VSe2 (vanadium diselenide), nanosheet by SevenNet-0 (machine-learned potential) (remark: without LO-TO splitting) => ω_max(Γ) 275 cm-1
SbTaN2O (Fmmm) by MACE-MPA-0 (machine-learned potential) => ΔEf -0.81 eV atom⁻¹
Cr2SbTe (P-6m2), +2.4% biaxial strain in the (0001) plane, other dimensions held by DFT-LDA => calculated VBM–CBM gap 0.00 eV
In4GaAsSb4 (R-3m), at 2 GPa by DFT (PBEsol) (remark: doubtful) => density of states within about 0.2 eV of the Fermi energy 0.564 states/eV per atom
ordered PdSe0.5Te0.5 (P-6m2), +2% biaxial strain in the (0001) plane by PET-MAD-S 1.6 (machine-learned potential) (remark: without LO-TO splitting) => ω_max(Γ) 180 cm-1
La-123 (La-123), +2% biaxial strain in the (001) plane, other dimensions held by WC => density of states within about 0.4 eV of the Fermi energy 0.548 states/eV per atom
ordered WS0.75Se1.25 (P3m1), +0.75% uniaxial strain along [0001] by DFT-LDA => calculated direct band gap 0.948 eV
Pt3SSe5, nanosheet, on the lattice of Sn3SSe5 by DFT (PBEsol) => me* 0.34 m₀
tellurium-I, -1.5% biaxial strain in the (10-10) plane by PET-OMAD-S (machine-learned potential) => strain energy 1.320 meV atom⁻¹, avg. in-plane stress (+ = tension) -0.347 GPa
MgZnSiO4 (Imma) by DFT (PBEsol) => directionally averaged hole effective mass (harmonic mean) 1.128 m₀
rhombohedral BiAlO3, started as P1 by DFT (PBEsol) => ΔEf -2.21 eV atom⁻¹
Zr2HfSiO8 (Cmmm) by PBE0 => calculated direct band gap 4.846 eV